First-principles data

When a sheet of HfPt3Se8 (+1.6% biaxial strain in its plane) is calculated with PBEsol, the mean distance to the nearest neighbour is 2.525 Å, the height between the outermost atoms is 3.118 Å, the shortest distance from Hf to its first shell of neighbours is 2.668 Å and the longest distance from Hf to its first shell of neighbours is 2.675 Å. When a 2D sheet of Zr2Se3S3 (+2% equibiaxial in-plane strain) is calculated with LDA, the mean distance to the nearest neighbour is 2.408 Å, the height between the outermost atoms is 6.083 Å, the shortest distance from Se to its first shell of neighbours is 2.241 Å and the longest distance from Se to its first shell of neighbours is 2.815 Å. We ran PBEsol on orthorhombic InLiSe2 (biaxially strained by -3% in the (010) plane, cell otherwise fixed) and found that its mean distance to the nearest neighbour is 2.480 Å, its shortest distance from In to its first shell of neighbours is 2.563 Å and its longest distance from In to its first shell of neighbours is 2.570 Å. We ran PBEsol on cubic perovskite BaRuO3 (Pm-3m) (on the lattice of BaFeO3) and found that its mean distance to the nearest neighbour is 2.105 Å and its mean distance from the Ru site to its 6 nearest neighbours is 1.944 Å. We ran PBE on SnTaCa2O6 (P4/mmm, no. 123) (same cell size and shape as Sr2TaSnO6) and found that its mean distance to the nearest neighbour is 2.197 Å and its mean distance from the Ca site to its 12 nearest neighbours is 2.938 Å. When Ga2NiLa (Cmmm, no. 65) (biaxially strained by +2.25% in the (001) plane, cell otherwise fixed) is calculated with LDA, the mean distance to the nearest neighbour is 2.624 Å, the shortest distance from Ni to its first shell of neighbours is 2.421 Å and the longest distance from Ni to its first shell of neighbours is 2.513 Å. When NbTa2C3 (P-62m, no. 189) (same cell size and shape as Ta2NbN3) is calculated with r²SCAN, the mean distance to the nearest neighbour is 2.127 Å and the mean distance from the C site to its 5 nearest neighbours is 2.143 Å. We ran PBEsol on a 2D sheet of CdSnSSe (same cell size and shape as SnGeSSe) and found that its mean distance to the nearest neighbour is 2.583 Å, its height between the outermost atoms is 2.819 Å and its mean distance from the Cd site to its 3 nearest neighbours is 2.559 Å. When Ca2PbF6 (P-3m1) (+1% biaxial strain in the (11-20) plane, other dimensions held) is calculated with PBE, the mean distance to the nearest neighbour is 2.402 Å, the shortest distance from Pb to its first shell of neighbours is 2.534 Å and the longest distance from Pb to its first shell of neighbours is 2.657 Å. When AlBiPAs (P3m1, no. 156) (same cell size and shape as InAlPAs) is calculated with PBEsol, the mean distance to the nearest neighbour is 2.393 Å and the mean distance from the Bi site to its 4 nearest neighbours is 2.662 Å. We ran r²SCAN on BiNa3 (P6_3/mmc, no. 194) (same cell size and shape as Na3Sb) and found that its mean distance to the nearest neighbour is 3.113 Å and its mean distance from the Bi site to its 11 nearest neighbours is 3.296 Å. When NbTiZrN3 (Imm2, no. 44) (uniaxial ε_[100] = -2.25%, ε_⊥ = 0) is calculated with PBE, the mean distance to the nearest neighbour is 2.155 Å, the shortest distance from Ti to its first shell of neighbours is 2.103 Å and the longest distance from Ti to its first shell of neighbours is 2.216 Å. We ran PBEsol on In4B4As3Bi5 (Pmm2) (on the lattice of In4B4As3Sb5) and found that its mean distance to the nearest neighbour is 2.363 Å and its mean distance from the Bi site to its 2 nearest neighbours is 2.355 Å. We ran rev-vdW-DF2 on a 2D sheet of Cd2Sn2S3Te (same cell size and shape as Sn2Ge2S3Te) and found that its mean distance to the nearest neighbour is 2.645 Å, its height between the outermost atoms is 8.444 Å and its mean distance from the Cd site to its first shell of neighbours is 2.595 Å. When TiNiSi4 (R-3m) (+1% uniaxial strain along [11-20], other dimensions held) is calculated with PBEsol, the mean distance to the nearest neighbour is 2.354 Å, the shortest distance from Ti to its first shell of neighbours is 2.580 Å and the longest distance from Ti to its first shell of neighbours is 2.739 Å. We ran PBE on Ba3HfZr2O9 (Cmmm) (on the lattice of Ba3HfTi2O9) and found that its mean distance to the nearest neighbour is 2.210 Å and its mean distance from the Zr site to its 6 nearest neighbours is 2.049 Å. When PbZrSr2O6 (P4/mmm, no. 123) (same cell size and shape as Sr2TiPbO6) is calculated with PBE, the mean distance to the nearest neighbour is 2.215 Å and the mean distance from the Zr site to its 6 nearest neighbours is 2.046 Å. When Ni2PAsSe6 (Cm, no. 8) (biaxially strained by -3.6% in the (001) plane, cell otherwise fixed) is calculated with rev-vdW-DF2, the mean distance to the nearest neighbour is 2.334 Å, the shortest distance from P to its first shell of neighbours is 2.238 Å and the longest distance from P to its first shell of neighbours is 2.495 Å. We ran PBEsol on AlInP2 (P-4m2, no. 115) (uniaxial ε_[001] = +2%, ε_⊥ = 0) and found that its mean distance to the nearest neighbour is 2.437 Å, its shortest distance from P to its first shell of neighbours is 2.402 Å and its longest distance from P to its first shell of neighbours is 2.542 Å. We ran PBE on WTiO5 (I4mm, no. 107) (same cell size and shape as ZrWO5) and found that its mean distance to the nearest neighbour is 1.912 Å and its mean distance from the Ti site to its 5 nearest neighbours is 1.992 Å. We ran rev-vdW-DF2 on MoWSe2Te2 (Cm, no. 8) (uniaxial ε_[010] = +2.4%, ε_⊥ = 0) and found that its mean distance to the nearest neighbour is 2.607 Å, its shortest distance from Mo to its first shell of neighbours is 2.541 Å and its longest distance from Mo to its first shell of neighbours is 2.741 Å. When a sheet of SnSb2S2Te2 (+1% biaxial strain in its plane) is calculated with PBEsol, the mean distance to the nearest neighbour is 2.866 Å, the height between the outermost atoms is 9.910 Å, the shortest distance from Te to its first shell of neighbours is 2.915 Å and the longest distance from Te to its first shell of neighbours is 2.961 Å. We ran PBE on CdCa2GeO5 (Pmm2, no. 25) (shear strain of +3% between the [100] and [001] directions) and found that its mean distance to the nearest neighbour is 1.991 Å, its shortest distance from Cd to its first shell of neighbours is 2.103 Å and its longest distance from Cd to its first shell of neighbours is 2.170 Å. When Ti2PbBaO6 (Amm2, no. 38) (biaxially strained by +1.5% in the (001) plane, cell otherwise fixed) is calculated with PBEsol, the mean distance to the nearest neighbour is 2.030 Å, the shortest distance from Ti to its first shell of neighbours is 1.851 Å and the longest distance from Ti to its first shell of neighbours is 2.196 Å.